Simulation summary

substitutional Sb on the Ti site 1.0 Å below the Si-terminated C49-TiSi2(021) surface, a < c < b setting, Sb displaced off-site | r2SCAN+rVV10 on rescaled rev-vdW-DF2 geometries (remark: the same calculation in rev-vdW-DF2 missed its lab check on pure metals; the real surface would probably be partly covered by its own adatoms; metastable, as the impurity lies lower away from the site; reference state: metastable, as a structure with a displaced host atom lies over 1 eV lower) | segregation energy relative to the equivalent site 4.5 Å below the surface (negative if this site is favored): -3.55 eV
substitutional Zr at the Si site 1.4 Å below the Si-terminated (011) surface of MnP-type RhSi, lattice parameters b < a < c | RPBE on rescaled rev-vdW-DF2 geometries (remark: the same calculation in rev-vdW-DF2 missed its lab check on pure metals; a whole plane shifted sideways, so it may depend on the slab's size; reference state: a whole plane shifted sideways, so it may depend on the slab's size) | segregation energy relative to the equivalent site 4.2 Å below the surface (negative if this site is favored): -0.09 eV
ZnS in F-43m, O on S's site at the intrinsic stacking fault on (111), net charge 0 e | HSE06 on r2SCAN geometries (remark: not checked against measurements) | segregation energy at the site closest to the fault plane (negative = bound): -0.006 eV | segregation energy at the lowest-energy site near the fault (negative = bound): -0.012 eV
one sulfur atom incorporated substitutionally on the tantalum sublattice 0.6 Å beneath the epsilon-TaN(10-11) surface terminated by nitrogen, sulfur relaxes away from the ideal site | rev-vdW-DF2 (remark: this method missed its lab check on pure metals; metastable, as the impurity lies over 1 eV lower away from the site; reference state: metastable, as a structure with a displaced host atom lies over 1 eV lower) | segregation energy relative to the equivalent site 3.7 Å below the surface (negative if this site is favored): -6.09 eV
Ru in P63/mmc, Co on Ru's site at the coherent twin boundary on (10-11) | RPBE on r2SCAN geometries (remark: not checked against measurements; this method finds another magnetic state) | E_seg at the tighter in-plane site of the fault, negative for binding: -0.354 eV
Cu substituting for one Ni atom at a depth of 1.4 Å in Al-terminated NiAl(100) | RPBE on rescaled rev-vdW-DF2 geometries (remark: the same calculation in rev-vdW-DF2 missed its lab check on pure metals) | segregation energy relative to the equivalent site 4.3 Å below the surface (negative if this site is favored): 0.00 eV
Hf in P63/mmc, Cr on Hf's site at the I2 stacking fault on (0001) | PBEsol on r2SCAN geometries (remark: not checked against measurements) | segregation energy at the site closest to the fault plane (negative = bound): -0.018 eV | segregation energy at the lowest-energy site near the fault (negative = bound): -0.112 eV
CdSe in P63mc, Cu on Cd's site at the I2 stacking fault on (0001), net charge -1 e | PBEsol on rescaled r2SCAN geometries (VASP) (remark: not checked against measurements; uncertain by about 0.01 eV from the potential step across the fault) | dopant segregation energy at the site closest to the fault plane, taken from the side of the polar fault with the lower dopant energy, negative values meaning segregation is favored: 0.003 eV | minimum segregation energy over sites near the planar fault, for the side of the polar fault on which the defect has the lower energy, negative if bound to the fault: -0.001 eV
substitutional Pd on the Si site 3.1 Å below the Ni-terminated δ-Ni2Si(100) surface, lattice parameters b < a < c | BEEF-vdW on rescaled rev-vdW-DF2 geometries (remark: the same calculation in rev-vdW-DF2 missed its lab check on pure metals; a whole plane shifted sideways, so it may depend on the slab's size) | segregation energy relative to the equivalent site 3.5 Å below the surface (negative if this site is favored): -0.03 eV
Ag in Fm-3m, Ir on Ag's site at the coherent twin boundary on (111) | r2SCAN (VASP) (remark: not checked against measurements) | segregation energy at the site closest to the fault plane (negative = bound): 0.029 eV | segregation energy at the lowest-energy site near the fault (negative = bound): 0.019 eV
Pt in Fm-3m, interstitial O at the coherent twin boundary on (111) | RPBE on r2SCAN geometries (remark: not checked against measurements) | segregation energy at the lowest-energy site in the fault (negative = bound): -0.209 eV
ZrN in Fm-3m, Mo on Zr's site at the coherent twin boundary through the cations on (111) | RPBE on r2SCAN geometries (remark: not checked against measurements; the reference site may not be converged) | segregation energy at the site closest to the fault plane (negative = bound): 0.239 eV | segregation energy at the lowest-energy site near the fault (negative = bound): 0.041 eV